[PBEsol on HSE06 geometries] diamond cubic Si (Fd3̄m, #227), W in an interstitial position (Wᵢ), charge +1, spin 1/2, about C3v symmetry, nucleus: Si with 4 Si at 2.34 to 2.35 Å, 4.84 Å from the atom with the most spin (remark: sensitive to the k-mesh; rough, as it's sensitive to the k-mesh; the isotropic part lacks core polarization): isotropic ²⁹Si hyperfine coupling a = -21.4 MHz, axial ²⁹Si hyperfine coupling b (A∥ = a + 2b) = -4.66 MHz
[PBEsol on HSE06 geometries] 4H-SiC (P6₃mc, #186), Cl-for-C substitution neighboring a Si monovacancy (Cl_C–V_Si), 4H polytype, charge +1, spin 1, on the hexagonal site of Si and the quasi-cubic site of C, about Cs symmetry, nucleus: Si with 4 C at 1.83 to 1.91 Å, 3.18 Å from the atom with the most spin, mean of 2 alike (remark: the isotropic part lacks core polarization): isotropic ²⁹Si hyperfine coupling a = 8.01 MHz, axial ²⁹Si hyperfine coupling b (A∥ = a + 2b) = -0.24 MHz
[PBEsol on HSE06 geometries] beta-Si₃N₄ (P6₃/m, #176), Ge-for-N substitution (Ge_N), charge 0, spin 1/2, on the N site with 3 Si at a mean 1.73 Å, about C3h symmetry, nucleus: Si with 4 N at 1.71 to 1.74 Å, 3.98 Å from the atom with the most spin, mean of 6 alike (remark: this charge is never the stable one; the isotropic part lacks core polarization): isotropic ²⁹Si hyperfine coupling a = -2.89 MHz, axial ²⁹Si hyperfine coupling b (A∥ = a + 2b) = -0.21 MHz
[r2SCAN on HSE06 geometries] low quartz (SiO₂), B-for-Si substitution (B_Si), charge +1, spin 1, about C2 symmetry, nucleus: Si with 4 O at 1.60 to 1.66 Å, 3.55 Å from the atom with the most spin, mean of 2 alike (remark: a lower, rearranged state exists; HSE06, which gave the structure, may spread the hole too far; the isotropic part lacks core polarization): isotropic ²⁹Si hyperfine coupling a = 2.49 MHz, axial ²⁹Si hyperfine coupling b (A∥ = a + 2b) = -0.61 MHz
[DD-PBE0 on HSE06 geometries] sinoite (Si₂N₂O), O antisite on the N site neighboring a N monovacancy (O_N–V_N), charge +1, spin 1/2, about C1 symmetry, nucleus: Si with 1 O at 1.62 Å and 2 N at 1.71 to 1.73 Å, 3.31 Å from the atom with the most spin (remark: this charge is never the stable one; the isotropic part lacks core polarization): isotropic ²⁹Si hyperfine coupling a = -242 MHz, axial ²⁹Si hyperfine coupling b (A∥ = a + 2b) = -19.1 MHz